Computed values

With EAM (force field), we obtain for the (100) face of monoclinic Au8Al (space group #12) (17.6-Å-thick slab) a surface energy of 1.16 J/m². Calculations on a neutral Ir antisite on the Bi site in monoclinic IrAgBi2O8 (space group #10) (24 atoms/cell) with r2SCAN yield a mean outward shift of the defect site's first shell of neighbours of -0.220 Å and a largest shift of a host atom of 0.372 Å. Calculations on the (010) surface of AuCuNi3Sn2 (space group Cm) (9.8 Å film) with r2SCAN yield a work function of 4.62 eV. With PBEsol, we obtain for the (100) face of tetragonal CsRbBr2F2 (space group #107) (6.2-Å-thick slab) an ionization energy of 4.38 eV.